Calculations on γ-TiCu (P4/nmm, tetragonal) (-0.75% biaxial strain in the (110) plane) with PBEsol yield a density of states N(E) averaged over approximately EF ± 0.2 eV of 0.590 states/eV per atom, a mean magnitude of the group velocity on the Fermi surface of 3.858 10⁵ m/s, an energy relative to the unstrained structure of 1.494 meV/atom and an avg. in-plane stress (+ = tension) of -2.171 GPa.